First-principles data

When Br12CsPb4Rb3 (space group Pm, no. 6) is calculated with r2SCAN, the mean distance from Cs to its 9 nearest neighbours is 3.758 Å and the mean distance from Rb to its 9 nearest neighbours is 3.661 Å.